Calculations on polar orthorhombic (Pca21) Hf0.5Zr0.5O2 with Ag on 6.25% of the cation sites and compensating vacancies on 4.69% of the O sites (stress-free, one quasi-random Hf15Zr15Ag2O61 cell, single domain, axis 1 the long one and 3 along the polarization as counted from fluorite) with r2SCAN+rVV10 yield an unrelaxed-ion elastic constant C33 of 430 GPa.